First-principles data

When triclinic C$_{12}$H$_{20}$Cl$_8$N$_2$Ni$_3$O$_2$ [P$\bar{1}$, #2] is calculated with DFT-HSE06, the calculated least direct gap is 4.16 eV. We ran DFT-HSE06 on trigonal InSiO$_3$ [P$\bar{3}$1m, #162] and found that its calculated least direct gap is 4.35 eV and its calculated band gap with spin-orbit coupling is 4.36 eV. When orthorhombic BeBrCl [Ima2, #46] is calculated with DFT-HSE06, the calculated least direct gap is 7.10 eV and the calculated band gap with spin-orbit coupling is 7.02 eV. When tetragonal Ba$_2$Zr$_6$PCl$_{17}$ [I4/m, #87] is calculated with DFT-HSE06, the calculated least direct gap is 0.88 eV. When monoclinic Tl$_3$UNp$_2$S$_6$ [C2/m, #12] is calculated with DFT-HSE06, the calculated least direct gap is 1.14 eV. When C20H24N8O6S6 [P-1] is calculated with r2SCAN+rVV10, the calculated least direct gap is 0.38 eV. When tetragonal Sr$_2$InO$_3$Br [P4/nmm, #129] is calculated with DFT-HSE06, the calculated least direct gap is 4.39 eV and the calculated band gap with spin-orbit coupling is 3.63 eV. When monoclinic CoB$_2$O$_4$ [C2/c, #15] is calculated with GW (G₀W₀@HSE06), the calculated least direct gap is 5.09 eV, the calculated band gap with spin-orbit coupling is 5.09 eV, the quasiparticle weight at valence top is 0.78 and the quasiparticle weight at conduction bottom is 0.77. When CuC2O4·3H2O [Pcca] is calculated with DFT-HSE06, the calculated least direct gap is 3.91 eV. We ran r2SCAN+rVV10 on monoclinic C$_{14}$H$_{18}$CuIN$_4$S$_2$ [C2/c, #15] and found that its calculated least direct gap is 2.25 eV and its calculated band gap with spin-orbit coupling is 2.22 eV. When rhombohedral AgAlSiO$_4$ [R3c, #161] is calculated with DFT-HSE06, the calculated least direct gap is 4.23 eV and the calculated band gap with spin-orbit coupling is 4.13 eV. We ran DFT-HSE06 on triclinic K$_3$AlAs$_2$ [P$\bar{1}$, #2] and found that its calculated least direct gap is 1.16 eV and its calculated band gap with spin-orbit coupling is 1.16 eV. We ran DFT-HSE06 on C10H13ClN2O4S [C2/m] and found that its calculated least direct gap is 4.10 eV and its calculated band gap with spin-orbit coupling is 4.10 eV. When trigonal CsSrGaF$_6$ [P312, #149] is calculated with DFT-HSE06, the calculated least direct gap is 7.96 eV and the calculated band gap with spin-orbit coupling is 7.95 eV. We ran DFT-HSE06 on Ca7H12I2 [P-6] and found that its calculated least direct gap is 4.57 eV, its calculated band gap with spin-orbit coupling is 4.13 eV and its calculated least direct gap with spin-orbit coupling is 4.52 eV. When NiPtF6 [P-31c] is calculated with DFT-HSE06, the calculated least direct gap is 4.28 eV and the calculated band gap with spin-orbit coupling is 4.02 eV.